Calculated properties

BNB* → BN* + B* on Ru(10-15) by RPBE//rev-vdW-DF2 => activation barrier relative to the adsorbed reactant 1.21 eV
CH3C(O)2CHC(CH3)O* dissociation to acac* and O* on Mo(111), acac: acetylacetonate by optB88-vdW//rev-vdW-DF2 (remark: the same calculation in rev-vdW-DF2 missed its lab check) => activation barrier relative to the adsorbed reactant 0.41 eV